Calculated properties

* Ga2AlPAs2 (I-4m2, tetragonal), +1% axial strain in the [100] direction: PBEsol total energy per atom referenced to zero strain 0.790 meV/atom, stress along the uniaxial loading direction (positive for tension) 1.152 GPa